First-principles data

DFT (r2SCAN) gives PuSbO6H2 (P-1) a nearest neighbours (O–H) of 0.98 Å, a nearest neighbours (Sb–O) of 1.96 Å and a nearest neighbours (Pu–O) of 2.06 Å.

DFT (r2SCAN) predicts that ZrNi2Na2S4 (P-1) has a nearest neighbours (Ni–S) of 2.25 Å, a nearest neighbours (Zr–S) of 2.57 Å and a nearest neighbours (Na–S) of 2.88 Å.